DFT results

| Crystal | Space group | Case | Method | Density of states within about 0.2 eV of the Fermi level [states/eV per atom] | Mean Fermi velocity [10⁵ m/s] |
|---|---|---|---|---|---|
| Ru-Ir-Ga compound RuIrGa2 | No. 225 | - | LDA | 0.335 | 7.193 |
| AuGeSb | No. 156 | keeping the AuGeAs lattice | optB86b-vdW | 0.390 | 11.95 |